Calculated properties

Crystal; Symmetry; Theory; Remark; ΔHf [eV/atom]; expt.
TiTaWMo; Pm, #6; TM; doubtful: it includes the strain energy of another functional's geometry; -0.1; -
ZrWNb2N4; P3m1; DFT-r2SCAN; -; -1.1; -
K₂YO₆I; Fm3̄m, #225; DFT (LDA); -; -1.8; -
MgCdHgCuO4; Cm; DFT-PBEsol; -; -1.0; -
β-tungsten monoboride; Cmcm, #63; RPA@r²SCAN; doubtful: it includes the strain energy of another functional's geometry; -0.4; WB (I41/amd): formation enthalpy = -17 kcal/mol (298 K)
Zr₄C₃O; Cmmm, #65; r²SCAN+rVV10; -; -1.6; -
IrCu2Al4; Cmmm; PET-OMat-S (machine-learned potential); -; -0.5; -
CaScSe₂; P4/mmm, #123; optB88-vdW; -; -1.9; -
ScAuIn5; P4/mmm; DFT-r2SCAN; -; -0.3; -
Ge₃C; P3m1, #156; DFT-HSE06; doubtful: it includes the strain energy of another functional's geometry; 1.1; -
LaTiC; Pmmn; DFT-HSE06; doubtful: it includes the strain energy of another functional's geometry; -0.5; -
hexagonal perovskite Ba₅Nb₄O₁₅; -; DFT-r2SCAN; -; -3.2; -
ZrSnS₃Se; C2/m, #12; mBEEF; doubtful: it includes the strain energy of another functional's geometry; -1.0; -
ScNbGe; P4/nmm; DFT-r2SCAN; -; -0.7; -
Lu₂TaNbSe₈; C2, #5; rev-vdW-DF2; -; -1.1; -
Ag2SiSeTe2; Cmc21; PET-MAD-S 1.6 (machine-learned potential); -; -0.2; -
CaRuO₄; I4₁/a, #88; MS-PBEl; doubtful: it includes the strain energy of another functional's geometry; -1.6; -
InGaAlSb₂As; Cc, #9; MACE-MPA-0 (machine-learned potential); -; -0.2; -
Na₂ThAs₂; P3̄m1, #164; TPSS; -; -0.9; -
MgZn₃O₄; P4̄m2, #115; revTPSS; -; -1.7; -
RbLuTe2; R-3m; r²SCAN+D3(BJ); doubtful: it includes the strain energy of another functional's geometry; -1.6; -
Ag4Zn2Ge; Cmmm; DFT-PBEsol; -; 0.1; -
HfPb₂GeO₈; Cmm2, #35; DFT-r2SCAN; -; -1.9; -
Ca₄BiSeSI; I4̄m2, #119; WC; -; -1.6; -